Computed values

Within r2SCAN, rhombohedral Fe3AlC in R-3m is found to have a net magnetic moment μ of 0.00 μB per atom.

Within r2SCAN, tetragonal Y2ON in P4/mmm is found to have a net magnetic moment μ of 0.00 μB per atom.

Within r2SCAN+rVV10, tetragonal Ti4Sb2H in I4/mmm is found to have a net magnetic moment μ of 0.00 μB per atom.

orthorhombic Pd2B in Pnnm was studied in r2SCAN+rVV10, where its net magnetic moment μ equals 0.00 μB per atom.